Calculated properties

When ZrCoNiIn (F-43m) is calculated with HSE06, the volume is 15.8 Å³ per atom.
We ran r2SCAN+D4 on Ba2Cu2O3 (barium copper oxide) (C2/m, #12) and found that its volume is 20.9 Å³ per atom.
When AsF5KORb (Imm2, #44) is calculated with PBEsol, the volume is 16.6 Å³ per atom.
We ran r2SCAN on PtNiO2 (platinum nickel oxide) (R-3m, #166) (remark: not the ground state) and found that its volume is 10.6 Å³ per atom.